First-principles data

Q: What does optB88-vdW//rev-vdW-DF2 give for the reaction HCOOH* → HCOO* + H* on Ru(0001) precovered with 0.6 cymene per nm² (1.59 nm² cell, cymene: p-cymene) (remark: the same calculation in rev-vdW-DF2 missed its lab check on clean surfaces' barriers; the clean surface's cell may differ in width)?
A: The transition-state energy relative to that on the clean surface, both referenced to the gas phase is -0.04 eV.

Q: What does r2SCAN+rVV10//rev-vdW-DF2 give for the surface reaction N2H4(ads) → 2 NH2(ads) on Rh(111) with 1.3 preadsorbed Cp ligands per nm² (surface cell area 1.57 nm²) (remark: the same calculation in rev-vdW-DF2 missed its lab check on clean surfaces' barriers; the slab's lower magnetic state isn't used; the clean surface's cell may differ in width)?
A: The transition-state energy relative to that on the clean surface, both referenced to the gas phase is 0.22 eV.

Task: estimate the rev-vdW-DF2 result for the reaction CH3CH2OH* → CH2CH2OH* + H* on Mo(110) precovered with 4.5 N(CH3)2 per nm² (1.12 nm² cell) (remark: this method missed its lab check on clean surfaces' barriers; the layer rearranges into a higher form than its reference, and a lower one may exist; it binds differently on the clean surface).
Answer: transition-state energy relative to that on the clean surface, both referenced to the gas phase 0.95 eV

Q: What does RPBE//rev-vdW-DF2 give for the ALD surface step Ir(CH2CHCH2)(CO)3* + O* → Ir(CH2CHCH2)(CO)2* + CO2* on Ir(211) with 7.7 nm⁻² of preadsorbed O (surface cell area 1.82 nm²) (remark: the barrier may be too high, as the path starts above the reactants' lowest state; a lower path, on which other bonds change too, may exist; the clean surface's cell may differ in width)?
A: The transition-state energy relative to that on the clean surface, both referenced to the gas phase is 4.12 eV.